Computed values

Compound  Space group  Method  Lattice parameter a [Å]  c lattice constant [Å]  Mass per unit volume [g/cm3]  avg. NN distance rNN [Å]
trigonal Cd6S3Te2Se  P31m, trigonal  DFT-PBE  7.590  7.178  5.123  2.629